According to r2SCAN+rVV10, GaEt3 adsorbed on bare Cu(111) (adsorbed without dissociation, 1.14/nm²) has a shortest Ga-Cu bond length between adsorbate and surface of 2.66 angstrom, a largest adsorption-induced change in Ga-C bond length of 0.057 angstrom and a largest adsorption-induced change in C-H bond length of 0.012 angstrom.